DFT results

Crystal; Method; Nearest-neighbor Ru distance at the saddle point of the minimum-barrier hop [Å]; Height h at the TS of the most favorable hop, above the top atom of the clean surface [Å]; Bader charge at the saddle point of the lowest-barrier hop [e]; Adatom spin moment magnitude (Hirshfeld) at the lowest-barrier hopping saddle point [μ_B]
a single Os adatom on Ru(0001); r²SCAN+rVV10; 2.30; 1.77; -0.16; 1.13